Simulation summary

When CuAu2Zn (P4/mmm, tetragonal) is calculated with r2SCAN, the resistivity × MFP, worst axis is 8.21 ×10⁻¹⁶ Ω m².